DFT results

ZnSnPAs [I212121] by r²SCAN => lattice parameter a 5.745 Å, cell length b 5.771 Å, unit-cell edge length c 11.54 Å
La2AuAl6Ge4 [R-3m], (10-11) surface, 11.0 Å film by r²SCAN => average nearest-neighbor distance 2.603 Å, vertical distance between the film's topmost and bottommost nuclei 10.05 Å, shortest nearest-neighbor distance 2.436 Å
YGe2NbO6 [Amm2], (010) face, 12.4 Å film by HSE => valence band maximum below the vacuum level 6.70 eV
Hf3Ir2CuAl3 [P-62m] by DFT-LDA => theoretical energy gap 0.00 eV
IrRh2Pt [R-3m], (10-10) face, 7.8 Å film by HSE => density of states within about 0.2 eV of the Fermi energy 0.919 states/eV per atom
MnNiSn [F-43m], (110) surface, 6.1 Å film by r²SCAN+rVV10 => surface formation energy 1.56 J/m²
Nb3Mo3SnGe [R3], neutral N interstitial, 32-atom cell by SG4 => density of states within about 0.4 eV of the Fermi energy 0.470 states/eV per atom
stannite Cu2HgGeS4, P atom occupying a Hg lattice site (P_{Hg}), 1 in 4 by HSE (remark: doubtful: the run may have ended in a false, metastable or unconverged electronic or spin state) => substitution energy E_sub 2.31 eV
PbSn2S3 [P-1], neutral vacancy on the S sublattice (V_{S}) (site 1 of 3), 36-atom cell, from the pure elements by GGA-PBEsol => E_form 1.86 eV
Cd4OF6 [P42/nmc], S atom occupying a F lattice site (S_{F}) (site 1 of 2), 1 in 24 by GGA-PBEsol => substitution energy E_sub 4.92 eV
ScHfRhZn [F-43m], neutral vacancy on the Rh sublattice (V_{Rh}), 32-atom cell, from the pure elements by r²SCAN+SOC (remark: doubtful: it includes the strain energy of another functional's geometry) => E_form 3.02 eV
Ti2SnPtSe8 [C2/m], two-dimensional crystal, 2 layers by rev-vdW-DF2 => valence band maximum below the vacuum level 5.53 eV